Crystal & System & Functional & Remark & Quadrupole coupling C_Q of ¹¹⁵In [MHz] & Field-gradient asymmetry η \\
\hline
amorphous InGaZnO$_{4}$ (a-InGaZnO$_{4}$) & In atom (bonded to 5 O at 2.07 to 2.22 Å), pristine, quenched model 4 & r2SCAN & such values missed their lab check, which had only other elements; a learned potential made the glass; the sign means little, as η is near 1 & 250 & 0.95 \\